Simulation summary

Formula	Case	Theory	Remark	Result
amorphous phase of Y2Si2O7	reaction Si-O + NH3 → Si-NH2 + H-O of one molecule with one Si-O bond, at one 1.61 Å bond picked for a low transition state, with the attacked Si bonded to 4 O, and the leaving O to 1 Si and 2 Y at angles of 88° and 141° to the bond, with the molecule beside it, before it reacts	r2SCAN+rVV10	a learned potential made the glass; other bonds change too	distance from the attacked Si to the leaving O 1.61 Å; distance from the attacked Si to the molecule's N 3.23 Å; distance from the molecule's N to the transferred H 1.03 Å; distance from the leaving O to the transferred H 2.35 Å
a-SiOCN (11 at.% H, Si40O40N18C10H14 supercell)	reaction Si-O + H2S → Si-SH + H-O of one molecule with one Si-O bond, at one 1.68 Å bond picked for a low product, with the attacked Si bonded to 2 O, 1 N and 1 C, and the leaving O to 2 Si at an angle of 153° to the bond, in the product	r2SCAN+rVV10	the glass is a bond-switching model	distance from the attacked Si to the leaving O 2.88 Å; distance from the attacked Si to the molecule's S 2.13 Å; distance from the molecule's S to the transferred H 3.04 Å; distance from the leaving O to the transferred H 0.97 Å
amorphous SiO_x (x = 1.75) in a supercell of composition Si40O70	reaction Si-O + HCl → Si-Cl + H-O of one molecule with one Si-O bond, at the saddle point for breaking a typical 1.62 Å bond between the Si under attack (4 O neighbors) and the leaving O (2 Si neighbors, bond angle 127°)	r2SCAN+rVV10	the glass is a bond-switching model	distance from the attacked Si to the leaving O 1.82 Å; distance from the attacked Si to the molecule's Cl 2.46 Å; distance from the molecule's Cl to the transferred H 1.81 Å; distance from the leaving O to the transferred H 1.03 Å
7 at.% F-doped silica glass (SiOF) modeled as Si36F8O68	reaction Si-O + HBr → Si-Br + H-O of one molecule with one Si-O bond, at the saddle point for breaking a typical 1.62 Å bond between the Si under attack (4 O neighbors) and the leaving O (2 Si neighbors, bond angle 150°)	r2SCAN+rVV10	the glass is a bond-switching model	distance from the attacked Si to the leaving O 2.20 Å; distance from the attacked Si to the molecule's Br 2.37 Å; distance from the molecule's Br to the transferred H 2.33 Å; distance from the leaving O to the transferred H 0.98 Å